Simulation summary

Compound  Space group  Method  Result
La2Mg5Ag3  Cmc21  r2SCAN meta-GGA  Mg–Ag nearest-neighbor distance 2.74 Å; La–Ag nearest-neighbor distance 3.06 Å
Ta5Ru6Zn  Cmmm  r2SCAN meta-GGA  Ta–Ru nearest-neighbor distance 2.64 Å; Ru–Zn nearest-neighbor distance 2.69 Å
Fe4Co  R-3m  r2SCAN meta-GGA  Fe–Fe nearest-neighbor distance 2.43 Å; Fe–Co nearest-neighbor distance 2.44 Å
Ba6SbI5  C2/m  r2SCAN+rVV10  Ba–Sb nearest-neighbor distance 3.36 Å; Ba–I nearest-neighbor distance 3.48 Å
NaAgZn2Cl6  C2/c  r2SCAN+rVV10  Zn–Cl nearest-neighbor distance 2.22 Å; Ag–Cl nearest-neighbor distance 2.67 Å; Na–Cl nearest-neighbor distance 2.72 Å
Tl2Pu3TeO12  P-1  r2SCAN+U  Pu–O nearest-neighbor distance 1.84 Å; Te–O nearest-neighbor distance 1.91 Å; Tl–O nearest-neighbor distance 2.66 Å
Mg6InGa6  Immm  r2SCAN meta-GGA  Ga–Ga nearest-neighbor distance 2.76 Å; Mg–Ga nearest-neighbor distance 2.90 Å; Mg–In nearest-neighbor distance 3.23 Å
CaZnSn2  P4/mmm  r2SCAN meta-GGA  Ca–Sn nearest-neighbor distance 3.21 Å; Zn–Sn nearest-neighbor distance 3.21 Å
CoZnGe  P42/mmc  r2SCAN meta-GGA  Co–Ge nearest-neighbor distance 2.41 Å; Co–Zn nearest-neighbor distance 2.41 Å
UCrC2  Pnma  r2SCAN meta-GGA  Cr–C nearest-neighbor distance 2.05 Å; U–C nearest-neighbor distance 2.35 Å
Cs4NdAc3S8  R-3m  r2SCAN+rVV10  Nd–S nearest-neighbor distance 2.90 Å; Ac–S nearest-neighbor distance 2.99 Å; Cs–S nearest-neighbor distance 3.52 Å
YMoGe3  P63/mmc  r2SCAN meta-GGA  Ge–Ge nearest-neighbor distance 2.49 Å; Mo–Ge nearest-neighbor distance 2.57 Å; Y–Ge nearest-neighbor distance 3.12 Å
Na3Mg2US6  C2/m  r2SCAN meta-GGA  U–S nearest-neighbor distance 2.63 Å; Mg–S nearest-neighbor distance 2.64 Å; Na–S nearest-neighbor distance 2.87 Å
C13H8Br2INO  P-1  r2SCAN+rVV10  H–O nearest-neighbor distance 1.02 Å; C–H nearest-neighbor distance 1.08 Å; C–N nearest-neighbor distance 1.29 Å; C–O nearest-neighbor distance 1.33 Å; C–C nearest-neighbor distance 1.38 Å; C–Br nearest-neighbor distance 1.89 Å
MnCPH6Cl3  P1  r2SCAN+rVV10  C–H nearest-neighbor distance 1.09 Å; P–H nearest-neighbor distance 1.39 Å; H–Cl nearest-neighbor distance 2.47 Å; Mn–Cl nearest-neighbor distance 2.49 Å
WFeB4  P-6m2  r2SCAN meta-GGA  B–B nearest-neighbor distance 1.79 Å; Fe–B nearest-neighbor distance 2.03 Å; W–B nearest-neighbor distance 2.25 Å